DFT results

compound  system  theory  remark  E_onset (O K-edge, σ = 0.25 Mb) [eV]  spectral centroid E_c of the oxygen K-edge absorption in the range 528 to 548 eV [eV]  energy of the 1st of 3 peaks in the oxygen K-edge X-ray absorption spectrum [eV]  O K-edge NEXAFS peak energy (2nd peak out of 3) [eV]  O K-edge photoabsorption peak location (no. 3 of 3) [eV]
amorphous InGaZnO4 of low density (4.75 g/cm³)  O atom (neighbours Zn at 1.86 Å (which has 3 O), Ga at 1.93 Å (4 O), Ga at 1.98 Å (5 O); 3.73 Å from the defect) at an O vacancy (charge +2; the missing O was bonded to 2 In and 1 Zn; nearest metals In at 2.5 Å, Zn at 2.6 Å, In at 2.7 Å, Ga at 3.3 Å and Ga at 3.6 Å), 1 eV broadening, energy scale calibrated to ZnO's measured peak  r2SCAN with half a core hole  such values missed their lab check; a learned potential made the glass; the structure isn't a minimum in HSE06; includes a lasting rearrangement of the glass  531.90  538.84  535.2  540.8  543.1